Compound; Space group; Theory; Result
Ta₂Rh₄Zn₃; C2/m; r2SCAN meta-GGA; "second-order elastic constant C44 87.4 GPa; second-order elastic constant C55 63.5 GPa; second-order elastic constant C66 108 GPa; second-order elastic constant C15 34.2 GPa; second-order elastic constant C25 -18.4 GPa; second-order elastic constant C35 -40.0 GPa"
Ta2WSi2; P4/mbm; r2SCAN meta-GGA; "second-order elastic constant C11 436 GPa; second-order elastic constant C12 154 GPa; second-order elastic constant C13 171 GPa; second-order elastic constant C33 322 GPa; second-order elastic constant C44 166 GPa; second-order elastic constant C66 140 GPa"
MgIr₂Al; P4/mmm; r2SCAN meta-GGA; "second-order elastic constant C11 377 GPa; second-order elastic constant C12 111 GPa; second-order elastic constant C13 133 GPa; second-order elastic constant C33 355 GPa; second-order elastic constant C44 129 GPa; second-order elastic constant C66 109 GPa"
Sr₂MnIrO₆; I4/m; r²SCAN+U; second-order elastic constant C16 11.9 GPa
Pd₇Sb; Fm-3m; r2SCAN meta-GGA; "second-order elastic constant C11 194 GPa; second-order elastic constant C12 166 GPa; second-order elastic constant C44 60.9 GPa"
Sr2Bi2O2Se3; C2/m; r2SCAN meta-GGA; second-order elastic constant C46 -1.2 GPa
BaAg₂RuF₈; P2/m; r2SCAN meta-GGA; "second-order elastic constant C44 9.9 GPa; second-order elastic constant C55 11.2 GPa; second-order elastic constant C66 11.7 GPa; second-order elastic constant C15 -11.8 GPa; second-order elastic constant C25 -5.5 GPa; second-order elastic constant C35 -13.2 GPa"
NaBrO₂·3H₂O; P-1; r²SCAN+rVV10; "second-order elastic constant C24 -4.1 GPa; second-order elastic constant C25 3.9 GPa; second-order elastic constant C26 2.0 GPa; second-order elastic constant C34 0.0 GPa; second-order elastic constant C35 6.8 GPa; second-order elastic constant C36 5.3 GPa"
Ag2GeTeO6; P-31c; r2SCAN meta-GGA; "second-order elastic constant C11 211 GPa; second-order elastic constant C12 129 GPa; second-order elastic constant C13 71.1 GPa; second-order elastic constant C33 148 GPa; second-order elastic constant C44 1.4 GPa; second-order elastic constant C15 1.1 GPa"
Mo₂N; Pmm2; r2SCAN meta-GGA; "second-order elastic constant C11 495 GPa; second-order elastic constant C12 179 GPa; second-order elastic constant C13 240 GPa; second-order elastic constant C22 667 GPa; second-order elastic constant C23 182 GPa; second-order elastic constant C33 531 GPa"
La₂ZnSi₃; Fmmm; r2SCAN meta-GGA; "second-order elastic constant C11 186 GPa; second-order elastic constant C12 51.5 GPa; second-order elastic constant C13 47.9 GPa; second-order elastic constant C22 128 GPa; second-order elastic constant C23 49.8 GPa; second-order elastic constant C33 191 GPa"
Ti₆Cr₇; R-3m; r2SCAN meta-GGA; "second-order elastic constant C11 252 GPa; second-order elastic constant C12 160 GPa; second-order elastic constant C13 93.5 GPa; second-order elastic constant C33 184 GPa; second-order elastic constant C44 23.4 GPa; second-order elastic constant C14 -4.4 GPa"
SrRhAl9; P63/mmc; r2SCAN meta-GGA; "second-order elastic constant C11 97.1 GPa; second-order elastic constant C12 61.4 GPa; second-order elastic constant C13 60.8 GPa; second-order elastic constant C33 179 GPa; second-order elastic constant C44 52.4 GPa"
V₂MoPt; P4/mmm; r2SCAN meta-GGA; "second-order elastic constant C11 317 GPa; second-order elastic constant C12 124 GPa; second-order elastic constant C13 191 GPa; second-order elastic constant C33 287 GPa; second-order elastic constant C44 99.0 GPa; second-order elastic constant C66 107 GPa"
MgMnSiO₅; P-1; r²SCAN+U; "second-order elastic constant C45 6.4 GPa; second-order elastic constant C46 14.9 GPa; second-order elastic constant C56 18.7 GPa"
Sr4Al6MoO16; I-4m2; r2SCAN meta-GGA; "second-order elastic constant C11 128 GPa; second-order elastic constant C12 77.4 GPa; second-order elastic constant C13 74.2 GPa; second-order elastic constant C33 138 GPa; second-order elastic constant C44 58.3 GPa; second-order elastic constant C66 60.2 GPa"